Calculated properties

Formula; Symmetry; Theory; Result
Ga4MnCdS8; P-4; Boltzmann equation in r²SCAN+rVV10; "wave-like tunneling fraction of the lattice thermal conductivity at 300 K from the Boltzmann transport equation with r2SCAN 1.00 %; r2SCAN Boltzmann-equation mean phonon linewidth relative to frequency at 300 K 1.00 %"
changchengite (IrBiS); -; Boltzmann equation in r²SCAN+rVV10; "wave-like tunneling fraction of the lattice thermal conductivity at 300 K from the Boltzmann transport equation with r2SCAN 0.26 %; ratio of maximum to minimum directional lattice thermal conductivity at 300 K from the Boltzmann transport equation with the r2SCAN functional 1.00; worst-direction phonon thermal conductivity k_ph at 300 K (Boltzmann transport, r2SCAN) 18.72 W m-1 K-1; r2SCAN Boltzmann-equation mean phonon linewidth relative to frequency at 300 K 0.25 %; Tr(κ_L)/3 at 300 K from DFT (r2SCAN) and the Boltzmann transport equation 18.72 W m-1 K-1"
BeCu2GeTe4; I-4; Boltzmann equation in r²SCAN; "wave-like tunneling fraction of the lattice thermal conductivity at 300 K from the Boltzmann transport equation with r2SCAN 0.49 %; ratio of the largest to the smallest principal lattice thermal conductivity at 300 K calculated with r2SCAN 1.1; smallest principal value of the lattice thermal conductivity tensor at 300 K calculated with the r²SCAN functional 10.91 W m-1 K-1; mean phonon Γ/ω (r2SCAN, 300 K) 1.0 %; Tr(κ_L)/3 at 300 K from DFT (r2SCAN) and the Boltzmann transport equation 11.65 W m-1 K-1"
orthorhombic As2O5; -; Boltzmann equation in r²SCAN+rVV10; "wave-like tunneling fraction of the lattice thermal conductivity at 300 K from the Boltzmann transport equation with r2SCAN 7.85 %; ratio of maximum to minimum directional lattice thermal conductivity at 300 K from the Boltzmann transport equation with the r2SCAN functional 3.88; worst-direction phonon thermal conductivity k_ph at 300 K (Boltzmann transport, r2SCAN) 2.43 W m-1 K-1; mean fractional phonon linewidth ⟨Γ/ω⟩ at T = 300 K from vdW-corrected r²SCAN 1.5 %; mean phonon thermal conductivity κ_ph at 300 K calculated using r2SCAN with van der Waals corrections 5.06 W m-1 K-1"
SnSiTe3; P-31m; Boltzmann equation in r²SCAN+rVV10; "wave-like tunneling fraction of the lattice thermal conductivity at 300 K from the Boltzmann transport equation with r2SCAN 4.61 %; r2SCAN Boltzmann-equation mean phonon linewidth relative to frequency at 300 K 1.59 %"
Hf2GaN; P63/mmc; Boltzmann equation in r²SCAN+rVV10; "wave-like tunneling fraction of the lattice thermal conductivity at 300 K from the Boltzmann transport equation with r2SCAN 0.70 %; r2SCAN Boltzmann-equation mean phonon linewidth relative to frequency at 300 K 1.02 %"
MgCu2SiTe4; I-42m; Boltzmann equation in r²SCAN; "wave-like tunneling fraction of the lattice thermal conductivity at 300 K from the Boltzmann transport equation with r2SCAN 1.11 %; ratio of maximum to minimum directional lattice thermal conductivity at 300 K from the Boltzmann transport equation with the r2SCAN functional 1.27; worst-direction phonon thermal conductivity k_ph at 300 K (Boltzmann transport, r2SCAN) 5.23 W m-1 K-1; r2SCAN Boltzmann-equation mean phonon linewidth relative to frequency at 300 K 1.23 %; Tr(κ_L)/3 at 300 K from DFT (r2SCAN) and the Boltzmann transport equation 6.15 W m-1 K-1"
CrLaTeO6; P-31c; Boltzmann equation in r²SCAN; "wave-like tunneling fraction of the lattice thermal conductivity at 300 K from the Boltzmann transport equation with r2SCAN 3.70 %; r2SCAN Boltzmann-equation mean phonon linewidth relative to frequency at 300 K 0.95 %"
Ga4GeSb2Se; I-42m; Boltzmann equation in r²SCAN+rVV10; "wave-like tunneling fraction of the lattice thermal conductivity at 300 K from the Boltzmann transport equation with r2SCAN 1.15 %; ratio of maximum to minimum directional lattice thermal conductivity at 300 K from the Boltzmann transport equation with the r2SCAN functional 1.09; worst-direction phonon thermal conductivity k_ph at 300 K (Boltzmann transport, r2SCAN) 9.35 W m-1 K-1; r2SCAN Boltzmann-equation mean phonon linewidth relative to frequency at 300 K 0.86 %; Tr(κ_L)/3 at 300 K from DFT (r2SCAN) and the Boltzmann transport equation 9.93 W m-1 K-1"
Ca3Si2P4; P21/c; Boltzmann equation in r²SCAN+rVV10; "wave-like tunneling fraction of the lattice thermal conductivity at 300 K from the Boltzmann transport equation with r2SCAN 7.05 %; ratio of maximum to minimum directional lattice thermal conductivity at 300 K from the Boltzmann transport equation with the r2SCAN functional 1.27; worst-direction phonon thermal conductivity k_ph at 300 K (Boltzmann transport, r2SCAN) 6.10 W m-1 K-1; r2SCAN Boltzmann-equation mean phonon linewidth relative to frequency at 300 K 0.77 %; Tr(κ_L)/3 at 300 K from DFT (r2SCAN) and the Boltzmann transport equation 6.81 W m-1 K-1"
HgIn2S4; Fd-3m; Boltzmann equation in r²SCAN; "wave-like tunneling fraction of the lattice thermal conductivity at 300 K from the Boltzmann transport equation with r2SCAN 17.00 %; ratio of maximum to minimum directional lattice thermal conductivity at 300 K from the Boltzmann transport equation with the r2SCAN functional 1.00; worst-direction phonon thermal conductivity k_ph at 300 K (Boltzmann transport, r2SCAN) 1.63 W m-1 K-1; r2SCAN Boltzmann-equation mean phonon linewidth relative to frequency at 300 K 3.90 %; Tr(κ_L)/3 at 300 K from DFT (r2SCAN) and the Boltzmann transport equation 1.63 W m-1 K-1; r2SCAN orientationally averaged lattice thermal conductivity κ_lat for 20 nm grains at 300 K 1.02 W m-1 K-1"
Bi2GeO5; Cmc21; Boltzmann equation in r²SCAN; "wave-like tunneling fraction of the lattice thermal conductivity at 300 K from the Boltzmann transport equation with r2SCAN 26.08 %; ratio of the largest to the smallest principal lattice thermal conductivity at 300 K calculated with r2SCAN 1.74; smallest principal value of the lattice thermal conductivity tensor at 300 K calculated with the r²SCAN functional 1.10 W m-1 K-1; mean phonon Γ/ω (r2SCAN, 300 K) 4.7 %; Tr(κ_L)/3 at 300 K from DFT (r2SCAN) and the Boltzmann transport equation 1.50 W m-1 K-1"